Calculations on an isolated pair of neutral Sc and Cu atoms (lowest electronic state found, head-on collision, by centre-of-mass energy) with scalar-relativistic CCSD(T) (remark: not checked against measurements) yield a distance of closest approach r0 at E = 1 eV of 1.826 Å, a distance of closest approach r0 at E = 3 eV of 1.673 Å, a distance of closest approach r0 at E = 300 eV of 0.709 Å, a distance of closest approach r0 at E = 1000 eV of 0.514 Å and a distance of closest approach r0 at E = 3000 eV of 0.3489 Å.
Calculations on an isolated pair of neutral Mn and Pb atoms (lowest electronic state found, head-on collision, by centre-of-mass energy) with scalar-relativistic PBE0 (remark: not checked against measurements) yield a distance of closest approach r0 at E = 300 eV of 0.896 Å, a distance of closest approach r0 at E = 1000 eV of 0.659 Å and a distance of closest approach r0 at E = 3000 eV of 0.4774 Å.
Calculations on an isolated system of one neutral lutetium atom and one neutral platinum atom (lowest state found, impact parameter b = 0, vs. Ecm) with scalar-relativistic ωB97M-V (remark: not checked against measurements) yield a distance of closest approach r0 at E = 300 eV of 0.984 Å, a distance of closest approach r0 at E = 1000 eV of 0.760 Å and a distance of closest approach r0 at E = 3000 eV of 0.579 Å.
With scalar-relativistic r2SCAN, we obtain for an isolated pair of neutral Sr and Pb atoms (lowest electronic state found, head-on collision, by centre-of-mass energy) (remark: not checked against measurements; lacks spin-orbit coupling, which matters here) a distance of closest approach r0 at E = 1 eV of 2.393 Å, a distance of closest approach r0 at E = 3 eV of 2.202 Å, a distance of closest approach r0 at E = 10 eV of 1.897 Å, a distance of closest approach r0 at E = 30 eV of 1.591 Å and a distance of closest approach r0 at E = 100 eV of 1.261 Å.
With scalar-relativistic PBE0, we obtain for an isolated system of one neutral titanium atom and one neutral ruthenium atom (lowest state found, impact parameter b = 0, vs. Ecm) (remark: not checked against measurements) a distance of closest approach r0 at E = 1 eV of 1.477 Å, a distance of closest approach r0 at E = 3 eV of 1.436 Å, a distance of closest approach r0 at E = 10 eV of 1.341 Å, a distance of closest approach r0 at E = 30 eV of 1.198 Å, a distance of closest approach r0 at E = 100 eV of 0.993 Å and a distance of closest approach r0 at E = 300 eV of 0.796 Å.
Calculations on an isolated pair of neutral Cu and Ge atoms (lowest electronic state found, head-on collision, by centre-of-mass energy) with scalar-relativistic r2SCAN (remark: not checked against measurements) yield a distance of closest approach r0 at E = 1 eV of 1.682 Å, a distance of closest approach r0 at E = 3 eV of 1.599 Å, a distance of closest approach r0 at E = 10 eV of 1.433 Å, a distance of closest approach r0 at E = 30 eV of 1.227 Å, a distance of closest approach r0 at E = 100 eV of 0.994 Å and a distance of closest approach r0 at E = 300 eV of 0.784 Å.
Calculations on an isolated system of one neutral ruthenium atom and one neutral mercury atom (lowest state found, impact parameter b = 0, vs. Ecm) with scalar-relativistic LDA (remark: not checked against measurements) yield a distance of closest approach r0 at E = 1000 eV of 0.742 Å and a distance of closest approach r0 at E = 3000 eV of 0.544 Å.
With scalar-relativistic r2SCAN, we obtain for an isolated system of one neutral neon atom and one neutral manganese atom (lowest state found, impact parameter b = 0, vs. Ecm) (remark: not checked against measurements) a distance of closest approach r0 at E = 1 eV of 1.938 Å, a distance of closest approach r0 at E = 3 eV of 1.625 Å, a distance of closest approach r0 at E = 10 eV of 1.348 Å, a distance of closest approach r0 at E = 30 eV of 1.096 Å, a distance of closest approach r0 at E = 100 eV of 0.818 Å and a distance of closest approach r0 at E = 300 eV of 0.587 Å.
With scalar-relativistic r2SCAN, we obtain for an isolated system of one neutral palladium atom and one neutral rhenium atom (lowest state found, impact parameter b = 0, vs. Ecm) (remark: not checked against measurements) a distance of closest approach r0 at E = 300 eV of 0.957 Å, a distance of closest approach r0 at E = 1000 eV of 0.729 Å and a distance of closest approach r0 at E = 3000 eV of 0.536 Å.
With scalar-relativistic MP2, we obtain for an isolated system of one neutral aluminum atom and one neutral niobium atom (lowest state found, impact parameter b = 0, vs. Ecm) (remark: not checked against measurements; less sure, as one determinant describes the pair poorly) a distance of closest approach r0 at E = 1 eV of 1.901 Å, a distance of closest approach r0 at E = 3 eV of 1.763 Å, a distance of closest approach r0 at E = 10 eV of 1.540 Å, a distance of closest approach r0 at E = 300 eV of 0.739 Å and a distance of closest approach r0 at E = 1000 eV of 0.510 Å.
Calculations on an isolated pair of neutral Ge and Tl atoms (lowest electronic state found, head-on collision, by centre-of-mass energy) with scalar-relativistic r2SCAN (remark: not checked against measurements) yield a distance of closest approach r0 at E = 300 eV of 0.932 Å, a distance of closest approach r0 at E = 1000 eV of 0.687 Å and a distance of closest approach r0 at E = 3000 eV of 0.506 Å.
Calculations on an isolated system of one neutral chlorine atom and one neutral rhenium atom (lowest state found, impact parameter b = 0, vs. Ecm) with scalar-relativistic PBE0 (remark: not checked against measurements; lacks spin-orbit coupling, which matters here) yield a distance of closest approach r0 at E = 1 eV of 1.726 Å, a distance of closest approach r0 at E = 3 eV of 1.662 Å, a distance of closest approach r0 at E = 10 eV of 1.520 Å, a distance of closest approach r0 at E = 30 eV of 1.318 Å and a distance of closest approach r0 at E = 100 eV of 1.060 Å.